compound & space group & functional & volume [Å³/atom] \\
\hline
ordered MgGe0.5Sn0.5 & No. 139 & PBEsol & 20.9 \\
Fr2SbIBr4 & I4mm & r²SCAN & 45.3 \\